At the TPSS level, CdBiSeS (R3m) (remark: doubtful: it includes the strain energy of another functional's geometry) shows a formation energy of -0.31 eV per atom. According to HSE06, Hg$_2$MgSTe$_2$ (No. 119) (-1% biaxial strain in the (110) plane) has a computed band gap of 0.98 eV.